Calculated properties

r²SCAN+rVV10 predicts that one Ne atom in a-Ga2O3 (lowest-energy site in one cell, centered 2.24 Å from the nearest atom of the pristine glass, shortest contact Ne–O 2.43 Å) (remark: not checked against measurements; a learned potential made the glass) has a solution energy (relative to the free gas, negative if bound) of 0.29 eV and a solution-energy zero-point correction ΔE_ZPE of 0.03 eV.

LAK on r²SCAN geometries gives an O atom (bonded to 1 In, 1 Ga and 2 Zn; 3.36 Å from the defect) at interstitial H (charge -1; as a hydroxyl; nearest metals Zn at 2.3 Å, Zn at 2.4 Å, Ga at 2.6 Å, Zn at 2.6 Å and In at 3.0 Å) in a-In–Ga–Zn–O with cation ratio In:Ga:Zn = 1:3:6 (remark: such values missed their lab check; a learned potential made the glass; metals trap two of the electrons, and in HSE06 such forms are almost never as stable as charge +1; includes a lasting rearrangement of the glass) a ¹⁷O quadrupole coupling constant (C_Q) of 2.19 MHz.

PBEsol ΔSCF on r²SCAN+rVV10 geometries predicts that an N atom (bonded to H and 2 C, and to Co of the surface) of intact adsorbed HNMe2 on clean Co(0001) surface (adsorbate coverage of 1.19 per nm²) (remark: its lab check passed, but had no case like this) has an E_B(N 1s) (E_F = 0, calibrated to one experimental line) of 399.88 eV.

optB88-vdW//rev-vdW-DF2 gives the reaction SiH2I2* → SiH2I* + I* on Si-terminated TaSi2(10-12) precovered with 6.5 I per nm² (1.53 nm² cell) (remark: the same calculation in rev-vdW-DF2 missed its lab check on clean surfaces' barriers; the surface itself rearranges; an adsorbed state may be short-lived; it may split as it lands; the barrier may be far too high, as the path may not begin at the reactant's lowest pose; the layer rearranges into a higher form than its reference, and a lower one may exist; the search may have missed a lower arrangement of the layer) an activation energy (E_a) relative to the adsorbed reactant state of 2.41 eV.